First-principles data

formula & functional & remark & theoretical gap with tail states [eV] \\
\hline
non-crystalline Al–Si–Ta–O–N (17.4 at.% Al, 15.6 at.% Si, 4.1 at.% Ta, 54.2 at.% O and 8.8 at.% N) & r²SCAN & a learned potential made the glass & 3.297 \\